CuAg2PS4 (Aem2, #39) by MACE-MPA-0 (machine-learned potential) → transverse elastic wave velocity in the polycrystal 1.947 km/s, Debye temperature from elastic wave velocities 238.7 K